Calculated properties

r2SCAN+rVV10 predicts that the surface obtained by adsorbing 7.7 HCl per nm² on bare a-InGaZnO4 (1.16 nm² surface cell) (remark: a rebuilt layer, which a real surface needn't reach; one patch of a glass that a learned potential made) has a mean Bader charge before the modification (surface In bonded to 1 Cl of the added atoms) of 1.92 e, a mean Bader charge after the modification (surface In bonded to 1 Cl of the added atoms) of 1.93 e, a mean length of the intact back bonds to O before the modification (surface In bonded to 1 Cl of the added atoms) of 2.118 Å and a mean length of the intact back bonds to O after the modification (surface In bonded to 1 Cl of the added atoms) of 2.183 Å.
r2SCAN+rVV10 predicts that α-cristobalite SiO2(101) with 4.9 F per nm², after adsorbing 3.7 HF per nm² (1.63 nm² cell) (remark: a rebuilt layer, which a real surface needn't reach) has a mean Bader charge before the modification (lifted surface Si bonded to 1 F of the added atoms) of 3.37 e, a mean Bader charge after the modification (lifted surface Si bonded to 1 F of the added atoms) of 3.37 e, a mean length of the intact back bonds to O before the modification (lifted surface Si bonded to 1 F of the added atoms) of 1.612 Å and a mean length of the intact back bonds to O after the modification (lifted surface Si bonded to 1 F of the added atoms) of 1.616 Å.